GFN1-xTB (tight binding) predicts that TaWMo2S8 (Pmm2) has an average DOS within approximately ±0.4 eV of the Fermi level of 0.306 states/eV per atom, a Hill shear modulus of 28.71 GPa and a VRH-averaged elastic modulus E of 74.03 GPa.
PBE+U predicts that rhombohedral Ba6Cr5O15 (R32) has a total magnetic moment per atom of 0.46 μ_B/atom.
MACE-MPA-0 (machine-learned potential) gives LiSrNb2O6 (Cmmm) an atomic volume of 12.8 Å^3/atom.
GGA-PBEsol gives rhombohedral InVC2 (R3m) a crystallographic density Dx of 5.782 g/cm³, a mean nearest-neighbour distance of 1.943 angstrom, an a of 3.404 angstrom, a c of 16.30 angstrom and an average distance from the In site to its 4 nearest neighbors of 2.194 angstrom.